Crystal; System; Theory; Isotropic part of the ¹⁷O hyperfine tensor [MHz]; Oxygen-17 anisotropic hyperfine constant b, defined by A∥ = a + 2b [MHz]; ¹⁷O quadrupole coupling constant [MHz]; Site spin magnetisation (Voronoi-cell integration) [electrons]
monoclinic HfO2; pair made of an O monovacancy and a Ti atom occupying a Hf lattice site (VO–TiHf), charge 0, spin 1, on the O site with 3 Hf at a mean 2.08 Å, about C1 symmetry, nucleus: O with 4 Hf at 2.10 to 2.30 Å, 6.01 Å from the atom with the most spin; DD-PBE0 on HSE06 geometries; -5.63; -0.60; -1.02; 0.008
α-quartz SiO2; pair made of a Mg atom occupying a Si lattice site and a C atom occupying an O lattice site (MgSi–CO), charge -1, spin 1/2, about C1 symmetry, nucleus: O with 2 Si at 1.60 to 1.65 Å, 2.83 Å from the atom with the most spin; PBEsol on HSE06 geometries; -6.98; -1.46; -5.66; 0.011